Computed values

In the lab, SnTe (Fm-3m) shows a formation enthalpy of -59.4 kJ/mol.
Task: estimate the r2SCAN+rVV10 result for SnTe (Pnma).
Answer: formation energy -0.3 eV per atom

Task: estimate the r2SCAN+rVV10 result for Ca35RuN12Te18 (P1).
Answer: formation energy -1.5 eV per atom

Task: estimate the r2SCAN meta-GGA result for MgHgSi2As4 (I-4).
Answer: formation energy -0.2 eV per atom

Q: What does r2SCAN meta-GGA give for GeMn6N2Zn (P4/mmm)?
A: The formation energy is -0.4 eV per atom.

Task: estimate the r2SCAN+rVV10 result for IrSeSn (P21/c).
Answer: formation energy -0.5 eV per atom

Task: estimate the r2SCAN meta-GGA result for Cu8Mo12O48Zn7 (P1).
Answer: formation energy -1.8 eV per atom

Q: What does r2SCAN+rVV10 give for C5H4O3N2S2 (P-1)?
A: The formation energy is -0.4 eV per atom.

Q: What does r2SCAN+rVV10 give for FeRh5Ga4 (P4/mmm)?
A: The formation energy is -0.7 eV per atom.

Task: estimate the revTPSS result for Ga41Mo8 (R-3).
Answer: formation energy -0.2 eV per atom

Q: What does r2SCAN meta-GGA give for Fe5Ga4Tc (Pmmm)?
A: The formation energy is 0.0 eV per atom.

Task: estimate the r2SCAN meta-GGA result for HfGeO4 (I41/a).
Answer: formation energy -2.8 eV per atom

Q: What does r2SCAN meta-GGA give for Co2Mn3 (R-3m)?
A: The formation energy is -0.1 eV per atom.

Task: estimate the r2SCAN meta-GGA result for O3SnSr (P63/mmc) (no spin).
Answer: formation energy -2.3 eV per atom

Q: What does r2SCAN+rVV10 give for Sr2SiS4 (Pnma)?
A: The formation energy is -1.8 eV per atom.

Task: estimate the r2SCAN meta-GGA result for ordered Sn0.5Ge0.5Te (R3m) (no spin).
Answer: formation energy -0.1 eV per atom

Task: estimate the r2SCAN+rVV10 result for Na2Se3Zr (C2/m).
Answer: formation energy -1.5 eV per atom